Simulation summary

Ag diffusion along the Σ9 (221)[1-10] symmetric tilt grain boundary in fcc Cu
functional: RPBE
remark: the same calculation in r2SCAN missed its lab check
segregation energy relative to the most stable site in bulk Cu (negative = favourable): -0.19 eV

SiCl$_{4}$ on hydroxylated α-Al$_{2}$O$_{3}$(1-102) (4.1 terminal OH, 4.1 bridging OH per nm²), coverage 0.82 per nm², reacted: split into SiCl3 (on O) and Cl (on Al), 1 Si-Cl bond opened
functional: rev-vdW-DF2//r2SCAN+rVV10
remark: not checked against measurements; other products may be lower
E$_{ads}$ for reactive adsorption from the gas phase (negative if exothermic): -1.54 eV

SiHMe3 adsorbed on amorphous HfO2 with 6.7 OH per nm², coverage 0.84 per nm², intact
functional: r2SCAN+rVV10
remark: one small patch, and a learned potential made the glass
sum of the net atomic Bader charges over the adsorbate: 0.03 e
adsorption-induced vacuum level shift: -0.30 eV

gas-phase reaction GaMe2(nPr) → GaHMe2 + propene
functional: ωB97M-V//PBE0-D3(BJ)
remark: this method missed its lab check
H$_{TS}$ − H$_{reactants}$ at 298 K, single step: 137.9 kJ mol⁻¹
ΔG‡ (298 K, 1 bar), one step: 145 kJ mol⁻¹
ΔG‡ (500 K, 1 bar), one step: 147 kJ mol⁻¹
ΔG‡ (700 K, 1 bar), one step: 149 kJ mol⁻¹

breakdown of CCCCC already adsorbed on Al-terminated Al$_{3}$Ti(110) into CCCC* and adsorbed C
functional: r2SCAN+rVV10//rev-vdW-DF2
remark: the same calculation in rev-vdW-DF2 missed its lab check
energy barrier for the surface reaction from the adsorbed initial state: 1.19 eV

Si, osmium at an interstitial site, charge -1, spin 1/2, about D2d symmetry, nucleus: Si with 4 Si at 2.35 to 2.36 Å, 5.95 Å from the atom with the most spin, mean of 4 alike
functional: HSE06
Voronoi spin population of the atom: -0.002 electrons

Ti-doped polar orthorhombic Hf$_{0.5}$Zr$_{0.5}$O$_{2}$ (Pca2₁) with Ti on 6.25% of cation sites, ε = -3% (biaxial), (111) film, Hf$_{15}$Zr$_{15}$Ti$_{2}$O$_{64}$ SQS supercell, uniform P reversal, spacer and polar layers trading places
functional: r2SCAN+rVV10
remark: not checked against measurements
polarisation switching barrier: 31.3 meV per formula unit
E$_{reversed}$ − E$_{initial}$ (dopants fixed in place): -0.4 meV per formula unit
c-axis spontaneous polarization, half the polarization change on switching: 60.8 μC/cm2
out-of-plane spontaneous polarisation: 36.7 μC/cm2

amorphous InGaZnO4 of low density (5.53 g/cm³), O atom (bonded to 2 Ga and 1 Zn; 3.14 Å from the defect) at interstitial H (charge +1; as a hydroxyl; nearest metals Zn at 2.5 Å, Ga at 2.5 Å, Zn at 2.5 Å, Ga at 2.7 Å and Zn at 3.0 Å)
functional: r²SCAN
remark: not checked against measurements; a learned potential made the glass; without the cell's charged background, about 0.2 eV higher per unit of positive charge; with the core hole its sign may differ
initial-state O 1s core-level shift (CLS) from the mean O binding energy in the defect-free film: 0.53 eV
ΔE$_{B}$(O 1s, initial state) with respect to the same site in the defect-free cell: 0.19 eV

stack of monoclinic HfO2(010) between Mo(110) electrodes with 5.6 more O per nm², interface-2
functional: r²SCAN
remark: one small model of the interface; the same calculation in HSE06 failed its lab check on electron barriers
hole barrier height from the Fermi level to the oxide VBM: 3.37 eV

amorphous multicomponent oxide with In, Ga and Zn cations in a mole ratio of 4:2:3, O atom (neighbours Zn at 1.89 Å (which has 4 O), Zn at 2.00 Å (4 O), In at 2.11 Å (4 O), In at 2.35 Å (6 O); 3.77 Å from the defect) at an O vacancy holding one H (charge 0; as H on metal; the missing O was bonded to 2 In and 1 Zn; nearest metals In at 1.8 Å, Zn at 2.0 Å, In at 2.2 Å, In at 3.5 Å and Ga at 3.5 Å)
functional: HSE06 on r2SCAN geometries
remark: a learned potential made the glass; it may ionize in a larger cell; this form is never the stable one in HSE06
l = 0 component of the spin population in the atom's PAW augmentation sphere: 0.007 electrons
atomic p spin population (PAW sphere): 0.058 electrons

amorphous multicomponent oxide with In, Ga and Zn cations in a mole ratio of 2:2:1, O atom (bonded to 2 In and 1 Ga at 1.87 to 2.16 Å), pristine structure from quench run 1
functional: r²SCAN
remark: such values missed their lab check; a learned potential made the glass
¹⁷O QCC (C_Q): 5.11 MHz
EFG asymmetry parameter η: 0.55

gaseous SbOBr2, name: dibromooxoantimony
functional: binary-encounter-Bethe (BEB) theory on Hartree-Fock orbitals with an ωB97M-V threshold
remark: not checked against measurements; its ionization threshold is unsure
Maxwellian electron-impact ionization rate coefficient at T$_{e}$ = 2 eV: 3.2e-16 m³/s
Maxwellian electron-impact ionization rate coefficient at T$_{e}$ = 3 eV: 2.8e-15 m³/s
Maxwellian electron-impact ionization rate coefficient at T$_{e}$ = 5 eV: 1.9e-14 m³/s
Maxwellian electron-impact ionization rate coefficient at T$_{e}$ = 10 eV: 9.4e-14 m³/s

the aqueous cleavage of the Si-Si bond of SiH3-SiH3 (a cluster model of silicon) by HO2⁻ (keeping its O-O bond), 3 further explicit waters, etchant at 1 mol/L, associative path
functional: ωB97M-V/SMD//B3LYP-D4
remark: this method missed its lab check; the change with temperature is unreliable
ΔG‡ at 80 °C (maximum rise in G from the reactants or any prior minimum): 67.8 kJ mol⁻¹
log₁₀(k$_{TST}$/s⁻¹) per bond (80 °C, [etchant] = 1 M): 2.8

gaseous Ga(OEt), name: ethoxogallium
functional: binary-encounter-Bethe (BEB) theory on Hartree-Fock orbitals with an ωB97M-V threshold
remark: not checked against measurements
Maxwellian electron-impact ionization rate coefficient at T$_{e}$ = 2 eV: 3e-16 m³/s
Maxwellian electron-impact ionization rate coefficient at T$_{e}$ = 3 eV: 2.2e-15 m³/s
Maxwellian electron-impact ionization rate coefficient at T$_{e}$ = 5 eV: 1.3e-14 m³/s
Maxwellian electron-impact ionization rate coefficient at T$_{e}$ = 10 eV: 6.8e-14 m³/s

gaseous Ge(OH)(acac)⁻, doublet, anion of: (acetylacetonato)(hydroxo)germanium
functional: ωB97X-D3(BJ)
Ge partial atomic charge (Hirshfeld): 0.16 e
Hirshfeld partial charge of the OH fragment: -0.30 e
net Hirshfeld charge on the acetylacetonato ligand: -0.86 e
spin population (Hirshfeld) of the germanium atom: 0.03
Hirshfeld spin density on the hydroxide ligand: 0.01
Hirshfeld spin population on the acetylacetonato ligand: 0.96

gaseous NiHCl
functional: ωB97M(2)//PBE0-D3(BJ)
remark: the program warned about an electronic state
spin-state splitting E$_{BS}$-singlet − E$_{triplet}$: 26.2 kJ mol⁻¹

scandium-doped Hf$_{0.5}$Zr$_{0.5}$O$_{2}$, antipolar orthorhombic phase (Pbca), 6.25% of cation sites doped, 1.56% of oxygen sites vacant as compensation, on a (001) polar-phase template at 0% epitaxial strain, in its own energetically favored orientation, one Hf$_{15}$Zr$_{15}$Sc$_{2}$O$_{63}$ quasirandom configuration
functional: PBEsol
remark: not checked against measurements
shortest pseudocubic lattice parameter: 5.017 Å
middle pseudocubic lattice parameter: 5.034 Å
largest of the three pseudocubic cell lengths: 5.233 Å

reaction Co(tmeda)* → Co* + tmeda* on Si-terminated CoSi2(111), tmeda: tetramethylethylenediamine
functional: r2SCAN+rVV10//rev-vdW-DF2
remark: the same calculation in rev-vdW-DF2 missed its lab check
energy barrier for the surface reaction from the adsorbed initial state: 0.47 eV

adsorption system BH$_{2}$OC(CH$_{3}$)(CHC(CH$_{3}$)(O)) on ruthenium (10-11)
functional: rev-vdW-DF2
remark: this method missed its lab check; some starts fell apart, so it may be short-lived
adsorption energy E$_{ads}$ (negative = bound): -2.92 eV
formation energy referenced to gas-phase BH$_{3}$, H$_{2}$O, CH$_{4}$ and H$_{2}$: 0.64 eV

amorphous In-Zn oxide (In:Zn = 1:5), Zn atom (bonded to 4 O; 3.19 Å from the defect) at an O vacancy (charge +2; the missing O was bonded to 4 Zn; nearest metals Zn at 2.0 Å, Zn at 2.4 Å, Zn at 2.4 Å, Zn at 2.5 Å and Zn at 3.2 Å)
functional: r²SCAN
remark: such values missed their lab check; a learned potential made the glass; includes a lasting rearrangement of the glass
QCC C_Q for Zn-67: -15.4 MHz
EFG asymmetry parameter η: 0.87

Si DB with three O nearest neighbours near the Si(001)/SiO$_{2}$ interface (model #2), 2.6 Å into the amorphous SiO2 from interface 1, total charge 0, reaction: Si-H + H2O → Si-OH + H2
functional: RPBE
remark: one path at one site in one model; the products have a lower arrangement; not checked against measurements
activation energy for the reverse reaction, E$_{a}$,r: 2.55 eV
energy of the final state relative to the initial state: -0.39 eV

interstitial H in a TiN(001)/a-SiO$_{2}$/TiN(001) stack with an excess of 1.7 O per nm², interface 1, 2.0 Å from the electrode's surface plane, 8.6×10¹³ /cm²
functional: HSE06
remark: one site in one model
change in the electrode's Bader electron count caused by the defect: -0.67
Bader charge of the H atom: -0.68 e

appearance of O⁺ from gaseous ReOF$_{2}$ under electron impact (co-products: ReF$_{2}$ + 2 e⁻)
functional: CCSD(T)//ωB97X-D3(BJ)
remark: not checked against measurements; a large triples correction
0 K thermochemical limit for the reaction: 20.21 eV

pair of neutral Li and Ti atoms in vacuum, lowest-energy electronic solution found
functional: scalar-relativistic r2SCAN
HOMO energy at 0.3 Å: -3.83 eV
HOMO energy at 0.35 Å: -3.84 eV
HOMO energy at 0.4 Å: -3.95 eV
HOMO energy at 0.45 Å: -3.91 eV
HOMO energy at 0.5 Å: -3.48 eV
HOMO energy at 0.6 Å: -4.77 eV